First-principles data

r2SCAN predicts that Sc4CuYS8 (R3m, rhombohedral) has an elastic constant (C11) of 114 GPa, an elastic constant (C12) of 54.9 GPa, an elastic constant (C13) of 53.1 GPa, an elastic constant (C33) of 127 GPa, an elastic constant (C44) of 23.9 GPa and an elastic constant (C14) of 5.5 GPa.
r2SCAN predicts that RuMnTiSb (F-43m, cubic) has an elastic constant (C11) of 382 GPa, an elastic constant (C12) of 137 GPa and an elastic constant (C44) of 116 GPa.
r2SCAN gives Zn2LaPN4 (I-42m, tetragonal) an elastic constant (C11) of 316 GPa, an elastic constant (C12) of 122 GPa, an elastic constant (C13) of 134 GPa, an elastic constant (C33) of 164 GPa, an elastic constant (C44) of 104 GPa and an elastic constant (C66) of 94.1 GPa.
r2SCAN gives MoZnMg2O6 (R3, rhombohedral) an elastic constant (C11) of 239 GPa, an elastic constant (C12) of 89.1 GPa, an elastic constant (C13) of 19.4 GPa, an elastic constant (C33) of 123 GPa, an elastic constant (C44) of 40.3 GPa and an elastic constant (C14) of 16.2 GPa.
r²SCAN+rVV10 and r²SCAN gives gallium(III) sulfide (I4_1md, tetragonal) an elastic constant (C11) of 87.6 GPa, an elastic constant (C12) of 14.9 GPa, an elastic constant (C13) of 13.7 GPa, an elastic constant (C33) of 58.5 GPa, an elastic constant (C44) of 24.7 GPa and an elastic constant (C66) of 8.7 GPa.
r2SCAN predicts that 15R-silicon carbide (R3m, rhombohedral) has an elastic constant (C11) of 525 GPa, an elastic constant (C12) of 109 GPa, an elastic constant (C13) of 51.6 GPa, an elastic constant (C33) of 576 GPa, an elastic constant (C44) of 173 GPa and an elastic constant (C14) of 11.0 GPa.
r²SCAN+rVV10 and r²SCAN gives Ba2LuInSe5 (Cmc21) an elastic constant (C11) of 90.5 GPa, an elastic constant (C12) of 23.2 GPa, an elastic constant (C13) of 32.3 GPa, an elastic constant (C22) of 56.3 GPa, an elastic constant (C23) of 28.5 GPa and an elastic constant (C33) of 63.4 GPa.
r2SCAN predicts that copper thiophosphate (Pmn2_1, orthorhombic) has an elastic constant (C11) of 134 GPa, an elastic constant (C12) of 66.6 GPa, an elastic constant (C13) of 50.2 GPa, an elastic constant (C22) of 138 GPa, an elastic constant (C23) of 54.3 GPa and an elastic constant (C33) of 181 GPa.
r2SCAN predicts that AlPd2Hf2Sb (I-42d, tetragonal) has an elastic constant (C11) of 203 GPa, an elastic constant (C12) of 103 GPa, an elastic constant (C13) of 101 GPa, an elastic constant (C33) of 199 GPa, an elastic constant (C44) of 74.4 GPa and an elastic constant (C66) of 73.4 GPa.
r2SCAN predicts that Cs2CdV2O6Cl2 (Cm) has an elastic constant (C11) of 46.9 GPa, an elastic constant (C12) of 11.6 GPa, an elastic constant (C13) of 12.6 GPa, an elastic constant (C22) of 63.9 GPa, an elastic constant (C23) of 18.4 GPa and an elastic constant (C33) of 29.4 GPa.
r2SCAN predicts that brownmillerite GaScSr2O5 has an elastic constant (C11) of 191 GPa, an elastic constant (C12) of 86.2 GPa, an elastic constant (C13) of 67.8 GPa, an elastic constant (C22) of 226 GPa, an elastic constant (C23) of 81.2 GPa and an elastic constant (C33) of 223 GPa.
r2SCAN gives InMg2AgS4 (Cm, monoclinic) an elastic constant (C46) of 0.0 GPa.
r2SCAN predicts that Be2Si2AsP3 (C2, monoclinic) has an elastic constant (C46) of 0.5 GPa.
r2SCAN gives NaH2PO4·H2O (Pna21) an elastic constant (C11) of 64.6 GPa, an elastic constant (C12) of 27.4 GPa, an elastic constant (C13) of 20.2 GPa, an elastic constant (C22) of 68.5 GPa, an elastic constant (C23) of 23.7 GPa and an elastic constant (C33) of 47.8 GPa.
r²SCAN+rVV10 and r²SCAN gives C10H10LiNO3 (C2, monoclinic) an elastic constant (C44) of 3.0 GPa, an elastic constant (C55) of 5.6 GPa, an elastic constant (C66) of 11.9 GPa, an elastic constant (C15) of 5.7 GPa, an elastic constant (C25) of -0.8 GPa and an elastic constant (C35) of 2.7 GPa.
r2SCAN gives BiTeO4 (Cc, monoclinic) an elastic constant (C11) of 145 GPa, an elastic constant (C12) of 33.5 GPa, an elastic constant (C13) of 81.3 GPa, an elastic constant (C22) of 110 GPa, an elastic constant (C23) of 64.8 GPa and an elastic constant (C33) of 138 GPa.